Simulation summary

gaseous Hf(NMe2)3(OiPr) (name: tris(dimethylamido)(isopropoxo)hafnium) was studied in binary-encounter-Bethe (BEB) theory on G0W0 levels//ωB97X-D3(BJ) (remark: not checked against measurements), where its peak total electron-impact ionization cross section equals 42.4 Å² and its electron energy at the peak of the ionization cross section equals 74 eV. gaseous IO2 (name: iodine dioxide) was studied in binary-encounter-Bethe (BEB) theory on Hartree-Fock orbitals with an ωB97M-V threshold (remark: this method missed its lab check; its ionization threshold is unsure), where its peak total electron-impact ionization cross section equals 6.66 Å². gaseous GeF4(py) (name: tetrafluoro(pyridine)germanium) was studied in binary-encounter-Bethe (BEB) theory on Hartree-Fock orbitals with an ωB97M-V threshold (remark: this method missed its lab check), where its peak total electron-impact ionization cross section equals 16.3 Å². Within binary-encounter-Bethe (BEB) theory on Hartree-Fock orbitals with an ωB97M-V threshold, gaseous NF2Cl (name: chlorodifluoroamine) (remark: this method missed its lab check) is found to have a peak total electron-impact ionization cross section of 6.19 Å². gaseous InMe(OSiMe3) (name: methyl(trimethylsiloxo)indium) was studied in binary-encounter-Bethe (BEB) theory on G0W0 levels//ωB97X-D3(BJ) (remark: this method missed its lab check), where its peak total electron-impact ionization cross section equals 22.9 Å². Within binary-encounter-Bethe (BEB) theory on G0W0 levels//ωB97X-D3(BJ), gaseous TiF2(NMe2) (name: (dimethylamido)difluorotitanium) (remark: not checked against measurements) is found to have a peak total electron-impact ionization cross section of 14.1 Å² and an electron energy at the peak of the ionization cross section of 88 eV. Within binary-encounter-Bethe (BEB) theory on G0W0 levels//ωB97X-D3(BJ), gaseous SiCl2(NHtBu) (name: (tert-butylamido)dichlorosilicon) (remark: this method missed its lab check) is found to have a peak total electron-impact ionization cross section of 23.8 Å². gaseous AlF3(thf) (name: trifluoro(tetrahydrofuran)aluminium) was studied in binary-encounter-Bethe (BEB) theory on Hartree-Fock orbitals with an ωB97M-V threshold (remark: this method missed its lab check), where its peak total electron-impact ionization cross section equals 14.8 Å². Within binary-encounter-Bethe (BEB) theory on G0W0 levels//ωB97X-D3(BJ), gaseous ZnH(OtBu) (name: (tert-butoxo)hydridozinc) (remark: this method missed its lab check) is found to have a peak total electron-impact ionization cross section of 16.5 Å². gaseous SiH2(NHMe2) (name: (dimethylamine)dihydridosilicon) was studied in binary-encounter-Bethe (BEB) theory on Hartree-Fock orbitals with an ωB97M-V threshold (remark: this method missed its lab check), where its peak total electron-impact ionization cross section equals 12.7 Å². gaseous AlEtCl (name: chloro(ethyl)aluminium) was studied in binary-encounter-Bethe (BEB) theory on Hartree-Fock orbitals with an ωB97M-V threshold (remark: this method missed its lab check), where its peak total electron-impact ionization cross section equals 12.1 Å². Within binary-encounter-Bethe (BEB) theory on G0W0 levels//ωB97X-D3(BJ), gaseous HfI(NMe2)2 (name: bis(dimethylamido)iodohafnium) (remark: not checked against measurements) is found to have a peak total electron-impact ionization cross section of 28.3 Å² and an electron energy at the peak of the ionization cross section of 66 eV.